With HSE06+D3, we obtain for monoclinic TeSe2 in C2 a lowest Γ-point phonon frequency excluding acoustic modes (imaginary reported as negative) of 95.36 cm-1.
With DFT-r2SCAN, we obtain for rhombohedral ordered RhBiSe0.75S0.25 in R3 (uniaxial [11-20] strain of -0.8%) a c lattice constant of 11.00 Å, a density of 10.10 g/cc, an average distance from each atom to its closest neighbor of 2.571 Å, a shortest Se nearest-neighbour distance of 2.533 Å, a longest Se bond length in the first coordination shell of 2.743 Å and an average lateral strain of 0.218 %.
Calculations on Ba2InO4 in I4/mmm with vdW-DF2 yield a formation energy of -2.36 eV/atom.
With DFT-r2SCAN, we obtain for monoclinic Al4GaNPAs3 in Cm a length of lattice vector a of 12.61 Å, a lattice constant b of 3.843 Å, a c lattice constant of 9.322 Å, a density of 3.811 g/cc, an average distance from each atom to its closest neighbor of 2.218 Å and a conventional unit cell angle β of 120.4 deg.